DFT results

Task: estimate the CCSD(T)//ωB97X-D3(BJ) result for gaseous RuOCl2 (name: dichlorooxoruthenium) (remark: not checked against measurements; a ground state's spin is unsure; spin-contaminated).
Answer: vertical ionization potential 9.81 eV, ionization energy (adiabatic) 9.77 eV, E(neutral) − E(anion) with both at the neutral equilibrium geometry 2.60 eV and EA_ad 2.98 eV

Q: What does B2GP-PLYP-D3(BJ)//ωB97X-D3(BJ) give for gaseous IrCp(PF3) (name: (cyclopentadienyl)(trifluorophosphine)iridium) (remark: not checked against measurements; a ground state's spin is unsure)?
A: The vertical ionization potential is 7.20 eV, the ionization energy (adiabatic) is 6.85 eV, the E(neutral) − E(anion) with both at the neutral equilibrium geometry is 1.55 eV and the EA_ad is 1.96 eV.

Task: estimate the B2GP-PLYP-D3(BJ)//ωB97X-D3(BJ) result for gaseous Zr(OMe)4(CO) (name: carbonyltetramethoxozirconium) (remark: not checked against measurements).
Answer: vertical ionization potential 9.44 eV, ionization energy (adiabatic) 8.58 eV, EA_ad 0.30 eV and anion VDE 1.50 eV

Task: estimate the PBE0-D3(BJ)//ωB97X-D3(BJ) result for gaseous GaMe(O2CH) (name: (formato)(methyl)gallium) (remark: not checked against measurements).
Answer: vertical ionization potential 7.89 eV, ionization energy (adiabatic) 6.70 eV, E(neutral) − E(anion) with both at the neutral equilibrium geometry 0.94 eV, EA_ad 1.56 eV and anion VDE 2.10 eV

Task: estimate the r2SCAN-D4//ωB97X-D3(BJ) result for gaseous BCl2I (name: dichloroiodoborane) (remark: this method's mean absolute error is over its lab check's limit).
Answer: vertical ionization potential 9.75 eV

Task: estimate the ωB97M-V//ωB97X-D3(BJ) result for gaseous Ni(CO)3(SMe2) (name: tricarbonyl(dimethyl sulfide)nickel) (remark: not checked against measurements; the double hybrid and the other functionals disagree).
Answer: vertical ionization potential 7.39 eV, ionization energy (adiabatic) 6.80 eV and adiabatic electron affinity (optimised anion fragmented but still loosely held together) 0.41 eV

Q: What does PBE0-D3(BJ)//ωB97X-D3(BJ) give for gaseous Cu(NHMe) (name: (methylamido)copper) (remark: not checked against measurements)?
A: The vertical ionization potential is 7.47 eV, the ionization energy (adiabatic) is 7.10 eV, the E(neutral) − E(anion) with both at the neutral equilibrium geometry is 0.70 eV, the EA_ad is 0.76 eV and the anion VDE is 0.82 eV.

Task: estimate the ωB97M-V//ωB97X-D3(BJ) result for gaseous Hf(NCO)4 (name: tetrakis(isocyanato)hafnium) (remark: not checked against measurements).
Answer: vertical ionization potential 11.18 eV, ionization energy (adiabatic) 10.77 eV, E(neutral) − E(anion) with both at the neutral equilibrium geometry 0.63 eV, EA_ad 1.23 eV and anion VDE 2.63 eV